crystal	system	experiment	functional	remark	result
Ni₃Se₂(101̄1) (R32) on top of Ir(100) (Fm3̄m)	-	-	r2SCAN+rVV10	-	work of separation W_sep 3.01 J/m^2; shortest nearest-neighbour distance across the interface 2.42 angstrom; interfacial contact potential -1.10 eV
NiSi₃P₄(102) (I4̄2m) on top of BN(110) (F4̄3m)	-	-	r2SCAN+rVV10	-	work of separation W_sep 0.93 J/m^2; shortest nearest-neighbour distance across the interface 1.88 angstrom; interface dipole 0.27 eV
Sm(0001) (P6₃/mmc) on top of HfPdSn(110) (F4̄3m)	-	-	r2SCAN+rVV10	this method failed a lab check: work of separation	work of separation W_sep 2.94 J/m^2
β-Al0.75In0.25GaO3/β-AlIn0.5Ga0.5O3 on β-Al0.75In0.25GaO3(001)	-	-	a dielectric-dependent hybrid+SOC	this method failed a lab check: barrier for holes	valence-band offset (β-Al₀.₇₅In₀.₂₅GaO₃ minus β-AlIn₀.₅Ga₀.₅O₃) -0.085 eV
TiS₃(001) (P2₁/m) with a Na₂Te(111) (Fm3̄m) overlayer	-	-	r2SCAN+rVV10 with HSE06 band edges	-	valence-band offset (Na₂Te minus TiS₃) 0.66 eV; conduction-band offset (Na₂Te minus TiS₃) 2.30 eV
Bi₁₂SiO₂₀(100) (I23) with a CaWO₄(001) (I4₁/a) overlayer	-	-	r2SCAN+rVV10 with HSE06 band edges	-	valence-band offset (CaWO₄ minus Bi₁₂SiO₂₀) -0.90 eV
junction between In₀.₃₁₂₅Al₀.₆₈₇₅N and In₀.₃₇₅Ga₀.₆₂₅N on In₀.₃₇₅Ga₀.₆₂₅N(0001)	-	-	HSE06+SOC	-	conduction-band offset (In₀.₃₇₅Ga₀.₆₂₅N minus In₀.₃₁₂₅Al₀.₆₈₇₅N) -0.729 eV; calculated bandgap of In₀.₃₁₂₅Al₀.₆₈₇₅N 2.948 eV; calculated bandgap of In₀.₃₇₅Ga₀.₆₂₅N 1.870 eV
junction between Al₀.₅Ga₀.₅As₀.₆₂₅P₀.₃₇₅ and In₀.₆₈₇₅Al₀.₃₁₂₅P on GaAs(001)	-	-	HSE06+SOC	-	conduction-band offset (In₀.₆₈₇₅Al₀.₃₁₂₅P minus Al₀.₅Ga₀.₅As₀.₆₂₅P₀.₃₇₅) 0.079 eV; valence-band offset (Al₀.₅Ga₀.₅As₀.₆₂₅P₀.₃₇₅ minus In₀.₆₈₇₅Al₀.₃₁₂₅P) 0.179 eV; calculated bandgap of Al₀.₅Ga₀.₅As₀.₆₂₅P₀.₃₇₅ 1.879 eV; calculated bandgap of In₀.₆₈₇₅Al₀.₃₁₂₅P 2.137 eV
DyInO₃ on top of Si	-	-	dielectric-dependent PBE0	a learned potential made the glass; this method failed its lab check; 4f levels left out	calculated energy gap of the insulator 3.835 eV
TlBr(110) (Pm3̄m) with a BeS(110) (F4̄3m) overlayer	-	-	r2SCAN+rVV10 with HSE06 band edges	-	valence-band offset (BeS minus TlBr) -0.16 eV; conduction-band offset (BeS minus TlBr) 2.07 eV
In0.4375Ga0.5625Sb/InSb on In0.6875Al0.3125Sb(001)	-	-	HSE06+SOC	a layer has next to no gap	conduction-band offset (InSb minus In₀.₄₃₇₅Ga₀.₅₆₂₅Sb) 0.097 eV; valence-band offset (In₀.₄₃₇₅Ga₀.₅₆₂₅Sb minus InSb) 0.004 eV; calculated bandgap of In₀.₄₃₇₅Ga₀.₅₆₂₅Sb 0.006 eV; calculated bandgap of InSb 0.107 eV
3C-SiC(001)–TiSi₂ interface	-	-	r2SCAN with HSE06 band edges	this method failed its lab check	Schottky barrier height for electrons 0.22 eV; Schottky barrier height for holes 2.00 eV
Hf₀.₇Zn₀.₃O₁.₇ on top of 4H-SiC	-	-	r2SCAN with hybrid band edges	a learned potential made the glass; this method failed a lab check: barrier for electrons	conduction band offset (barrier for electrons) 0.491 eV
junction between Al₀.₈₇₅Ga₀.₁₂₅Sb and Al₀.₆₈₇₅Ga₀.₃₁₂₅Sb on InAs(110)	-	-	HSE06+SOC	-	conduction-band offset (Al₀.₆₈₇₅Ga₀.₃₁₂₅Sb minus Al₀.₈₇₅Ga₀.₁₂₅Sb) 0.033 eV; valence-band offset (Al₀.₈₇₅Ga₀.₁₂₅Sb minus Al₀.₆₈₇₅Ga₀.₃₁₂₅Sb) -0.080 eV; calculated bandgap of Al₀.₈₇₅Ga₀.₁₂₅Sb 1.320 eV; calculated bandgap of Al₀.₆₈₇₅Ga₀.₃₁₂₅Sb 1.273 eV
interstitial H at the Pt(001)/GaAs(001) interface	1.56×10¹⁴ per cm²	-	HSE06	an idealized interface; the same calculation in r2SCAN failed its lab check on Si and Ge	E_rel of an interstitial in the GaAs interior vs. the main interface site 2.05 eV; interfacial interstitial energy relative to the main interface site 0.00 eV; ΔE (interstitial in Pt bulk minus main interface site) 0.56 eV
P63/mmc MoS2(0001) on I4/mmm Ca4As2O(001)	-	-	r2SCAN+rVV10	-	work of separation W_sep 0.53 J/m^2; shortest nearest-neighbour distance across the interface 2.95 angstrom; interface dipole 0.98 eV
junction between In₀.₉₃₇₅Ga₀.₀₆₂₅P and In₀.₅₆₂₅Al₀.₄₃₇₅As on InP(001)	-	-	HSE06+SOC	-	conduction-band offset (In₀.₅₆₂₅Al₀.₄₃₇₅As minus In₀.₉₃₇₅Ga₀.₀₆₂₅P) 0.140 eV; valence-band offset (In₀.₉₃₇₅Ga₀.₀₆₂₅P minus In₀.₅₆₂₅Al₀.₄₃₇₅As) -0.211 eV; calculated bandgap of In₀.₉₃₇₅Ga₀.₀₆₂₅P 1.365 eV; calculated bandgap of In₀.₅₆₂₅Al₀.₄₃₇₅As 1.293 eV
Re(0001) on top of HfSiO₄(101)	-	-	r2SCAN+rVV10 with HSE06 band edges	-	Schottky barrier height for electrons 3.50 eV
La₂O₂S(0001) (P3̄m1) with a Zr₃GeO₈(001) (I4̄2m) overlayer	-	-	r2SCAN+rVV10 with HSE06 band edges	-	valence-band offset (Zr₃GeO₈ minus La₂O₂S) -1.32 eV; conduction-band offset (Zr₃GeO₈ minus La₂O₂S) 0.32 eV
Al₂O₃ with a crystalline Mo₃NbN₄ metal gate, with 2 O/nm² at the interface	-	-	r2SCAN	a learned potential made the glass; this method failed its lab check	effective work function 4.139 eV
NiAl(110) on top of Sn-terminated Ti₂SnC(0001)	-	-	r2SCAN+rVV10	-	work of separation W_sep 2.00 J/m^2; adhesion work (no more than twice the surface energy of the metal) 2.00 J/m^2; contact angle (CA) 90 °; separation between the metal and substrate slabs 2.43 angstrom
Ge(110)–V interface	-	-	r2SCAN with HSE06 band edges	this method failed a lab check: a barrier's change between two contacts on one III–V crystal; this method failed a lab check: a barrier's change between two nitrides or other such compounds on Si or Ge	Schottky barrier height for electrons 0.58 eV; Schottky barrier height for holes 0.07 eV
Cu(111) on top of polar orthorhombic hafnia-type ZrO₂(100)	-	Cu on ZrO2: work of adhesion 0.65 J/m² (liquid metal)	r2SCAN+rVV10	this method failed a lab check: a work of adhesion's change between two substrates	work of separation W_sep 0.98 J/m^2; adhesion work (no more than twice the surface energy of the metal) 0.98 J/m^2; contact angle (CA) 118 °
MoTe₂(001) (P2₁/m) on top of YOF(011̄2) (R3̄m)	-	-	r2SCAN+rVV10	this method failed a lab check: work of separation	work of separation W_sep 0.32 J/m^2
Mo(100)/monolayer PtTe₂ contact	-	-	r2SCAN+rVV10 with HSE06 band edges	the sheet didn't stay whole; this method failed a lab check: a barrier's change between two contacts, against spectra	Schottky barrier height for electrons 1.189 eV; Schottky barrier height for holes -0.538 eV
Pd on β-Ga2O3(100)	-	-	r2SCAN	-	interfacial energy per unit area (γ_int) 1.80 J/m^2
Cu₂HgSiTe₄(001) (I4̄2m) on top of ZnRh₂O₄(100) (Fd3̄m)	-	-	r2SCAN+rVV10	-	work of separation W_sep 1.61 J/m^2; shortest nearest-neighbour distance across the interface 1.85 angstrom; interface dipole -0.97 eV
C2/m Ga2O3(100) on C2/c Y2GeO5(10-1)	-	-	r2SCAN+rVV10 with HSE06 band edges	-	valence-band offset (Ga₂O₃ minus Y₂GeO₅) -0.04 eV; conduction-band offset (Ga₂O₃ minus Y₂GeO₅) -1.73 eV
interfacial Na interstitial in a β-phase Si₃N₄ film on Si(111)	1.95×10¹⁴ per cm²	-	HSE06	another sort of site lies lower; an idealized interface; this method failed its lab check	ΔE (interstitial in Si bulk minus main interface site) 1.98 eV; relative total energy with the impurity replacing an interfacial N atom, main interface site as zero -0.41 eV; interfacial interstitial energy relative to the main interface site 0.00 eV
I-42d AgAlS2(110) on P-3m1 CaZn2As2(10-11)	-	-	r2SCAN+rVV10 with HSE06 band edges	-	valence-band offset (AgAlS₂ minus CaZn₂As₂) -1.79 eV; conduction-band offset (AgAlS₂ minus CaZn₂As₂) 0.19 eV
ZrN(100) (Fm3̄m) deposited on MnO(100) (Fm3̄m)	-	-	r2SCAN+rVV10 with HSE06 band edges	this method failed a lab check: a barrier's change between two metals on one substrate	Schottky barrier height for electrons 0.24 eV; Schottky barrier height for holes 2.77 eV
CuZn(110) on CeO2(111) (fluorite structure)	-	-	r2SCAN+rVV10 with HSE06 band edges	-	Schottky barrier height for electrons 0.82 eV